| formula | space group | functional | result |
|---|---|---|---|
| LaIrI | P63/mmc | r2SCAN+rVV10 | density 7.97 g/cm³; energy above competing phases 5 meV/atom; cohesive energy 5.68 eV/atom; states at Fermi level 0.24 per eV per atom |
| LiCr2As2 | P-4m2, #115 | r2SCAN | density 4.38 g/cm³; energy above competing phases 218 meV/atom; cohesive energy 3.13 eV/atom; states at Fermi level 0.44 per eV per atom |
| CsRb2As | Fm-3m, #225 | r2SCAN | density 4.02 g/cm³; cohesive energy 1.66 eV/atom |
| CsMgFeP2 | P21/c, #14 | r2SCAN+rVV10 | density 3.68 g/cm³; energy above competing phases 98 meV/atom; cohesive energy 3.50 eV/atom |